Calculated properties

Crystal & Space group & Case & Method & Remark & Surface energy [J/m²] \\
\hline
(11-20)-oriented MgCu3 surface & No. 166 & 4.1 Å thick film & revPBE & doubtful: it includes the strain energy of another functional's geometry & 1.17 \\
(110)-oriented cubic CdS surface & No. 216 & 6.3 Å thick film & PBE+D3(BJ) & doubtful: it includes the strain energy of another functional's geometry & 0.57 \\